Simulation summary

| Formula | Space group | Method | Result | experiment |
|---|---|---|---|---|
| CrCa2N3 | No. 2 | r2SCAN | crystal density 3.55 g cm⁻³; decomposition energy (negative if stable) -14 meV/atom; E_coh 4.82 eV per atom | - |
| Ga5KGe3Si12Se4 | No. 164 | r²SCAN+rVV10 | crystal density 3.60 g cm⁻³; decomposition energy (negative if stable) 22 meV/atom; E_coh 4.14 eV per atom | - |
| HfFeN2 | No. 156 | r2SCAN | crystal density 9.17 g cm⁻³; decomposition energy (negative if stable) 85 meV/atom; E_coh 6.21 eV per atom; total density of states (TDOS) at EF 0.12 per eV per atom | - |
| GaPt2Ge2 | No. 194 | r2SCAN | crystal density 11.44 g cm⁻³; decomposition energy (negative if stable) 26 meV/atom; E_coh 4.86 eV per atom; total density of states (TDOS) at EF 0.31 per eV per atom | - |
| Zn6La10O21 | No. 46 | r²SCAN+U | crystal density 6.80 g cm⁻³; decomposition energy (negative if stable) 56 meV/atom | - |
| Zn16Mg2P6Se9 | No. 22 | r²SCAN+rVV10 | crystal density 4.84 g cm⁻³; decomposition energy (negative if stable) 40 meV/atom; E_coh 2.91 eV per atom | - |
| Y4Sc2O9 | C2/m | r2SCAN | crystal density 5.06 g cm⁻³; decomposition energy (negative if stable) 33 meV/atom; E_coh 7.17 eV per atom | - |
| PtAs2 | Pa-3 | r²SCAN+rVV10 | crystal density 10.66 g cm⁻³; decomposition energy (negative if stable) -352 meV/atom; E_coh 4.68 eV per atom | density 10.6 g/cm³ (sperrylite, printed as specific gravity) |